Pd2Ni2GeSi3 (Pm), +0.75% biaxial strain in the (010) plane by MACE-MPA-0 (machine-learned potential) → strain energy per atom 0.747 meV atom⁻¹, average in-plane normal stress (+ tensile, − compressive) 1.159 GPa
Li2TaNbO6 (lithium tantalum niobium oxide) (R-3), +0.5% uniaxial strain along [11-20] by MACE-MPA-0 (machine-learned potential) → strain energy per atom 0.187 meV atom⁻¹, applied uniaxial stress (σ > 0 for tension) 1.095 GPa